First-principles data

## HfO2 (Pca21), Lu on Hf's site, charge 0, spin 1/2, about C1 symmetry, nucleus: O with 3 Hf at 2.05 to 2.15 Å, 2.72 Å from the atom with the most spin
HSE06 results
remark: a lower, rearranged state exists; the defect's images may have set the spin's place; the electron may be partly the host's own
¹⁷O Fermi contact term: -4.83 MHz
electron–nuclear dipolar coupling constant T for ¹⁷O (A∥ = A_iso + 2T): -5.83 MHz
¹⁷O NQCC: 1.15 MHz
quadrupole asymmetry parameter: 0.63
Voronoi spin population of the atom: 0.032 electrons
s-orbital spin population in the atom's PAW sphere: 0.001 electrons